Simulation summary

MgAg2SiTe4 (I-42m); LDA; calculated smallest direct gap 0.530 eV
HfZrPtSe6 (Cm); DD-PBE0; calculated smallest direct gap 1.073 eV